First-principles data

compound; symmetry; case; method; remark; result
NiCu3(1 1 0) surface; Pmmm; t_film = 8.2 Å; GGA-PBE; doubtful; density of states N(E) averaged over approximately E_F ± 0.2 eV 0.617 states/eV per atom
FeNiB2(0 1 0) surface; Pmc21; t_film = 11.7 Å; r²SCAN; doubtful: it includes the strain energy of another functional's geometry; specific surface energy 2.96 J/m²
NbWSi4(1 0 0) surface; C2/m; t_film = 12.0 Å; GGA-PBEsol; -; "avg. NN distance r_NN 2.566 angstrom; geometric slab thickness excluding atomic radii 10.38 angstrom; shortest nearest-neighbor distance 2.524 angstrom"
Ti3Ir3GeSi2; P3; neutral silicon vacancy defect (VSi) (next to 6 Ir and 3 Ti), supercell size: 27 atoms, reference: pure elements; GGA-PBEsol; -; E_f 2.33 eV